Computed values

β-Si₃N₄(0001) surface with 6.0 F and 6.0 NH per nm², surface F atom (bonded to Si, and to Al of the adsorbate; level with the adsorbate-free surface's top heavy atom) beside intact adsorbed AlEt3, adsorption density 0.67 nm⁻² | r²SCAN+rVV10 (remark: at best metastable, as a reacted form is lower) | bond length F-Si 1.63 Å | bond length F-Al (to the adsorbate) 2.12 Å
silicon (100) surface in the 2×1 reconstruction with one fluorine atom bonded to each dimer atom, surface F atom (bonded to Si, and to Ta of the adsorbate; 0.1 Å above the adsorbate-free surface's top heavy atom) beside intact adsorbed TaCl5, adsorption density 0.85 nm⁻² | r²SCAN+rVV10 | bond length F-Si 1.67 Å | bond length F-Ta (to the adsorbate) 2.29 Å